GGA-PBEsol run on CdHfSi2O7 [C2], under biaxial strain of -1.6% in the (100) plane finished: a = 6.874 Å, b-axis length = 8.426 Å, c lattice constant = 4.659 Å, crystallographic density Dx = 5.774 g/cm3, mean NN distance = 1.717 Å, smallest first-neighbour distance of cadmium = 2.199 Å
GGA-PBE run on β-Cu2HgI4 [I-42m], +2.4% uniaxial strain along [110] finished: a = 6.236 Å, c lattice constant = 12.74 Å, crystallographic density Dx = 5.603 g/cm3, mean NN distance = 2.678 Å, smallest first-neighbour distance of copper = 2.638 Å, maximum distance from Cu to its first-shell neighbors = 2.651 Å [measured: unstrained Cu2HgI4 (tetragonal (red), I-42m): density = 6.116 g/cm³; unstrained Cu2HgI4 (β, I-42m): a = 6.08, c = 12.218 Å]
GGA-PBEsol run on HfZrSi2O8 [I-4], uniaxial [001] strain of -2% finished: a = 4.752 Å, c lattice constant = 10.23 Å, crystallographic density Dx = 6.529 g/cm3, mean NN distance = 1.739 Å, smallest first-neighbour distance of silicon = 1.657 Å, maximum distance from Si to its first-shell neighbors = 1.658 Å
r²SCAN run on ZnIn2SnO6 [P-6m2], external pressure of 15 GPa finished: a = 3.455 Å, c lattice constant = 11.41 Å, crystallographic density Dx = 7.173 g/cm3, mean NN distance = 1.990 Å, smallest first-neighbour distance of zinc = 1.986 Å, maximum distance from Zn to its first-shell neighbors = 1.995 Å